DFT results

Within LDA, TaSiC2 (space group P-4m2, no. 115) (on the lattice of VSiC2) is found to have a density of states at the Fermi level of 0.487 states/eV per atom and an average Fermi velocity of 4.387 10⁵ m/s.

orthorhombic SiSe2 (space group Ibam) (+1.5% biaxial strain in the (001) plane, other dimensions held) was studied in r2SCAN+D3(BJ), where its CBM effective mass equals 0.74 m0.

Within WC, ordered Pt2Ge0.5Si0.5 (space group C2/m, no. 12) (at 3 GPa) is found to have a theoretical electronic band gap of 0.0 eV.

Pb3SnTe4 (space group P4/mmm, no. 123) was studied in PBEsol, where its formation enthalpy equals -0.3 eV/atom.

Within PBE+D4, B4N3P (space group Imm2, no. 44) (remark: doubtful) is found to have a hole effective mass m_h* harmonically averaged over directions of 0.450 m0.

Within MACE-MPA-0 (machine-learned potential), ordered Zr0.25Hf0.75O2 (space group P2/m, no. 10) (remark: without LO-TO splitting) is found to have an ω_max(Γ) of 745 1/cm.

Experiment gives TaN (hexagonal) a Young's modulus of 590 GPa. Within AM05, θ-TaN (space group P-6m2) is found to have a D(E) averaged from about 0.2 eV below to about 0.2 eV above E_F of 0.035 states/eV per atom, a polycrystalline shear modulus in the Voigt-Reuss-Hill approximation of 257.8 GPa, an isotropic Young's modulus in the Voigt–Reuss–Hill (VRH) scheme of 626.2 GPa, an elastic stiffness constant C11 of 677.7 GPa, an elastic stiffness constant C12 of 220.1 GPa and an elastic stiffness constant C13 of 158.8 GPa.

Within PBEsol, Sn3SeTe2 (space group P-3m1, no. 164) (-1.5% biaxial strain in the (0001) plane) is found to have a ΔE vs. the undeformed cell of 3.103 meV atom⁻¹ and a mean in-plane stress (negative in compression) of -1.136 GPa.

In6GaTe6Se (space group R3m, no. 160) (+1% biaxial strain in the (0001) plane) was studied in PBEsol, where its V/N equals 28 Å3/atom.

Within r2SCAN+D3(BJ), CuInPCl (space group P2/m, no. 10) (at 3 GPa) is found to have a V/N of 19 Å3/atom.

Within MACE-MPA-0 (machine-learned potential), PbSi5 (space group P3m1) (-2.4% uniaxial strain along [0001]) is found to have a ΔE vs. the undeformed cell of 4.245 meV atom⁻¹ and a uniaxial stress (+ tensile, − compressive) of -2.403 GPa.

RuCoNi (space group P3m1, no. 156) (+3% biaxial strain in the (0001) plane, other dimensions held) was studied in PET-OMat-S (machine-learned potential), where its ΔE vs. the undeformed cell equals 33.09 meV atom⁻¹ and its mean in-plane stress (negative in compression) equals 13.75 GPa.